HfTiCl<sub>8</sub> (No. 3)
functional: SevenNet-l3i5+D3(BJ) (machine-learned potential)
G<sub>Hill</sub>: 7.88 GPa
polycrystalline Young's modulus (Hill): 19.82 GPa
Voigt-Reuss-Hill Poisson ratio ν<sub>VRH</sub>: 0.259

Hf<sub>2</sub>S<sub>2</sub>SeTe, 2D slab
functional: PBEsol
WF: 4.88 eV

TaNbO<sub>5</sub> (No. 26), (001) plane strained biaxially by -0.75%
functional: PBE
theoretical E<sub>g</sub>: 2.76 eV

MgZnSc<sub>4</sub>O<sub>8</sub> (No. 216)
functional: GLLB-SC
electron effective mass: 0.57 m0

MoSbI (No. 187)
functional: rev-vdW-DF2
theoretical density: 7.877 g/cm^3
average nearest-neighbor distance ⟨d<sub>NN</sub>⟩: 2.793 angstrom
lattice parameter along the a axis: 3.425 angstrom
unit-cell parameter c: 14.30 angstrom
average Mo-site bond length (6 nearest neighbors): 2.793 angstrom

GaVCGe (No. 156)
functional: PBEsol
remark: doubtful
lattice parameter along the a axis: 3.217 angstrom
first-shell C bond distance (max.): 2.023 angstrom

MgHgSeTe (No. 156)
functional: WC
E<sub>f</sub>: -0.62 eV/atom

WMoSeTe3 (P3m1)
functional: optB88-vdW
theoretical E<sub>g</sub>: 0.58 eV

LaFeTi<sub>2</sub>O<sub>6</sub> (No. 121), lattice parameters set to LaFeSc<sub>2</sub>O<sub>6</sub> values
functional: r2SCAN
net magnetization: 0.44 Bohr magnetons per atom

B2 RuAl (Pm-3m)
functional: revPBE
DOS within ~0.2 eV of E<sub>F</sub>: 0.792 states/eV per atom
average v<sub>F</sub>: 5.561 10⁵ m/s

Cu<sub>2</sub>IrGa (No. 225), P = 15 GPa
functional: LDA
volume per atom: 11.8 A^3/atom

Zn<sub>2</sub>InAlO<sub>5</sub> (No. 194)
functional: MACE-MPA-0 (machine-learned potential)
E<sub>f</sub>: -2.04 eV/atom

CsNi2F6 (Fd-3m)
functional: PBE+U
volume per atom: 15.2 A^3/atom

Mg<sub>3</sub>BiPAs<sub>2</sub> (No. 187), P = 2 GPa
functional: PBEsol
lowest Γ-point phonon frequency excluding acoustic modes (imaginary reported as negative): -43.61 cm^-1

HfW<sub>2</sub>S<sub>3</sub>Se<sub>3</sub>, 2D slab
functional: HSE06@PBE
theoretical lowest direct band-gap energy E<sub>dir</sub>: 1.006 eV

Sc<sub>2</sub>InN<sub>3</sub> (No. 139), -2.25% uniaxial deformation along [001], cell otherwise fixed
functional: GW (G0W0 from PBE)
theoretical lowest direct band-gap energy E<sub>dir</sub>: 1.467 eV

MgZnO2 (Cm), at 3 GPa
functional: PBEsol
directional harmonic mean hole mass ⟨1/m<sub>h</sub>*⟩⁻¹: 0.855 m0

Bi4Se3Te3 (C2/m)
functional: rev-vdW-DF2
theoretical density: 7.478 g/cm^3
average nearest-neighbor distance ⟨d<sub>NN</sub>⟩: 2.977 angstrom
lattice parameter along the a axis: 20.46 angstrom
b lattice parameter: 4.294 angstrom
unit-cell parameter c: 7.399 angstrom
lattice angle β of the conventional cell: 95.92 °

LuReNiAl (F-43m), +2.4% biaxial strain in the (001) plane
functional: PBEsol
DOS within ~0.2 eV of E<sub>F</sub>: 0.820 states/eV per atom
strain-induced change in total energy: 8.956 meV/atom
mean in-plane stress (negative in compression): 4.049 GPa

Hf2P (P-62m)
functional: RPBE
E<sub>f</sub>: -0.88 eV/atom

ZrSiC<sub>2</sub> (No. 156)
functional: HSE06@PBE
theoretical lowest direct band-gap energy E<sub>dir</sub>: 1.917 eV

PtAu (P-6m2)
functional: revPBE
lowest Γ-point phonon frequency excluding acoustic modes (imaginary reported as negative): 34.08 cm^-1

SiGe (No. 6), +0.8% uniaxial deformation along [010]
functional: PBE
first-shell Si bond distance (max.): 2.453 angstrom
mean transverse strain ε<sub>trans</sub>: -0.132 %

rock-salt germanium carbide
functional: r²SCAN+rVV10
DOS within ~0.2 eV of E<sub>F</sub>: 0.393 states/eV per atom
average v<sub>F</sub>: 7.135 10⁵ m/s
energy relative to the R3m phase: 893.4 meV/atom

TiSiO4 (C2)
functional: r2SCAN
smallest first-neighbour distance of silicon: 1.615 angstrom
first-shell Si bond distance (max.): 1.617 angstrom

TaNbN (P3m1), -0.5% uniaxial strain along [0001]
functional: PBEsol
DOS within ~0.2 eV of E<sub>F</sub>: 0.367 states/eV per atom
average v<sub>F</sub>: 6.537 10⁵ m/s
strain-induced change in total energy: 0.442 meV/atom
uniaxial normal stress (compression negative): -1.582 GPa

La4YLuO9 (Cm)
functional: PBEsol
lattice parameter along the a axis: 13.50 angstrom
b lattice parameter: 3.845 angstrom
unit-cell parameter c: 8.890 angstrom
theoretical density: 7.130 g/cm^3
average nearest-neighbor distance ⟨d<sub>NN</sub>⟩: 2.296 angstrom
lattice angle β of the conventional cell: 103.4 °

GeCO4 (F-43m)
functional: MACE-MPA-0 (machine-learned potential)
C<sub>11</sub>: 161.2 GPa
C<sub>12</sub>: 150.9 GPa
C<sub>44</sub>: -28.53 GPa

Cu<sub>3</sub>SbS<sub>4</sub> (No. 160), P = 1.5 GPa
functional: PBE
theoretical E<sub>g</sub>: 0.00 eV
observed: Cu3SbS4 (famatinite, I-42m) at ambient pressure: band gap 0.74 eV (298 K)

In2S2Te (I4/mmm)
functional: PET-OMat-S (machine-learned potential)
remark: doubtful: it relaxed to a cell whose proportions differ from the given one's by over 8%
E<sub>f</sub>: -0.04 eV/atom

stannite Cu2HgGeS4 (I-42m)
functional: r2SCAN
theoretical lowest direct band-gap energy E<sub>dir</sub>: 0.319 eV
observed: Cu2HgGeS4 (high-temperature orthorhombic, Pmn21): band gap 1.6 eV

CoMn (R-3m), +2.4% shear strain between [11-20] and [0001]
functional: PBEsol
theoretical E<sub>g</sub>: 0.00 eV